Calculated properties

LDA gives a two-dimensional crystal of beta-PbO (Pbcm) (1 layer) an ionization potential of 5.10 eV.
r²SCAN gives the (110) facet of V2CaO6 (C2/m) (13.8 Å film) an ionization potential of 7.62 eV.